Within DFT-r2SCAN, the (111) surface of Pd2GaSn3 (space group I-42d) is found to have a surface energy per unit area of 0.7 J/m^2.
Within r2SCAN+rVV10, the (103) surface of SbSBr (space group Pnma) is found to have a surface energy per unit area of 0.3 J/m^2.
Within DFT-r2SCAN, the (001) surface plane of Ti<sub>5</sub>C<sub>4</sub>N (space group I4/m) is found to have a surface energy per unit area of 1.7 J/m^2.
The (111) surface plane of BiZn<sub>2</sub>O<sub>2</sub>(PO<sub>4</sub>) (space group Pnma) was studied in DFT-r2SCAN, where its surface energy per unit area equals 0.8 J/m^2.
The (111) surface plane of Mg<sub>5</sub>Al<sub>2</sub>Te<sub>8</sub> (space group I-4m2) was studied in r2SCAN+rVV10 (remark: perhaps lowered by a distortion), where its surface energy per unit area equals 0.5 J/m^2.
Within DFT-r2SCAN, the (131) surface plane of Ta<sub>4</sub>PtZn<sub>2</sub> (space group Cmmm) is found to have a surface energy per unit area of 2.5 J/m^2.
Within r2SCAN+rVV10, the (20-23) surface plane of BaCuSi (space group P6<sub>3</sub>/mmc) is found to have a surface energy per unit area of 0.9 J/m^2.
The (0001) surface plane of Ti<sub>6</sub>O<sub>2</sub>N (space group P-31m) was studied in DFT-r2SCAN, where its surface energy per unit area equals 2.1 J/m^2.
The (101) surface plane of Cd<sub>3</sub>Al<sub>2</sub>Sn<sub>3</sub>As<sub>8</sub> (space group P-42m) was studied in r2SCAN+rVV10 (remark: may be polar), where its surface energy per unit area equals 0.8 J/m^2.
The (201) surface plane of TaW<sub>2</sub>Mo (space group P1) was studied in DFT-r2SCAN, where its surface energy per unit area equals 3.3 J/m^2.
Within r2SCAN+rVV10, the (213) surface plane of Sr<sub>5</sub>Bi<sub>3</sub>O (space group I4/mcm) (remark: perhaps lowered by a distortion) is found to have a surface energy per unit area of 0.7 J/m^2.
Within DFT-r2SCAN, the (001) surface plane of Li<sub>3</sub>Hf<sub>9</sub>N<sub>11</sub> (space group P2/m) is found to have a surface energy per unit area of 0.4 J/m^2.
The (001) surface plane of Y<sub>3</sub>Si<sub>4</sub> (space group Cmcm) was studied in r2SCAN+rVV10, where its surface energy per unit area equals 1.2 J/m^2.
The (210) surface plane of ThZrO<sub>4</sub> (space group Fd-3m) was studied in DFT-r2SCAN, where its surface energy per unit area equals 1.4 J/m^2.
The (0001) surface plane of Ni<sub>2</sub>AlTaO<sub>6</sub> (space group R3) was studied in r2SCAN+U (remark: may be polar), where its surface energy per unit area equals 1.2 J/m^2.
The (110) surface plane of TaNbO<sub>4</sub> (space group P2<sub>1</sub>) was studied in DFT-r2SCAN, where its surface energy per unit area equals 1.1 J/m^2.
Within DFT-r2SCAN, the (20-21) surface plane of vanadium(III) nitride (space group P6<sub>3</sub>/mmc) is found to have a surface energy per unit area of 2.5 J/m^2.
The (110) surface of Ba2CeThO6 (space group P21/c) was studied in DFT-r2SCAN (remark: perhaps lowered by a distortion), where its surface energy per unit area equals 0.9 J/m^2.
The (101) surface of Ca2ScGaO5 (space group Pnma) was studied in DFT-r2SCAN, where its surface energy per unit area equals 1.3 J/m^2.
The (101) surface of Ca8Mn15CoP16 (space group P1) was studied in DFT-r2SCAN, where its surface energy per unit area equals 1.2 J/m^2.
Within DFT-r2SCAN, the (230) surface plane of Ta<sub>3</sub>Be<sub>2</sub>Si (space group Pnma) is found to have a surface energy per unit area of 2.9 J/m^2.
Within DFT-r2SCAN, the (01-18) surface plane of V<sub>4</sub>Mn<sub>2</sub>CoSi (space group R-3m) is found to have a surface energy per unit area of 2.1 J/m^2.
Within r2SCAN+rVV10, the (001) surface plane of KGa<sub>2</sub>RuO<sub>6</sub> (space group Cmcm) (remark: may be polar) is found to have a surface energy per unit area of 0.9 J/m^2.
The (0001) surface plane of Sc<sub>2</sub>VRe<sub>3</sub> (space group R-3m) was studied in DFT-r2SCAN, where its surface energy per unit area equals 2.4 J/m^2.